{"compound": "Zn2Al", "space_group": "P-3m1", "method": "r2SCAN", "orientationally averaged unscreened plasma frequency [eV]": 9.248, "intraband plasma frequency ωp (E ∥ ab) [eV]": 9.886, "Drude ħω_p (c-axis component) [eV]": 7.818, "basal-plane resistivity scaling figure of merit (ρ0λ) [10⁻¹⁶ Ω m²]": 7.646}
{"compound": "MgInCu", "space_group": "P4/nmm", "method": "r2SCAN", "orientationally averaged unscreened plasma frequency [eV]": 8.295, "intraband plasma frequency ωp (E ∥ ab) [eV]": 8.689, "Drude ħω_p (c-axis component) [eV]": 7.445, "ρ × λ (directional average) [10⁻¹⁶ Ω m²]": 8.816, "basal-plane resistivity scaling figure of merit (ρ0λ) [10⁻¹⁶ Ω m²]": 8.312, "ρ × λ parallel to the c axis [10⁻¹⁶ Ω m²]": 10.03}